[RPBE at r2SCAN's lattice] sinoite (disilicon dinitride oxide), nitrogen-on-oxygen antisite defect, charge 0, Cs symmetry: average N–Si bond length over 2 bonds to the defect N = 1.690 angstrom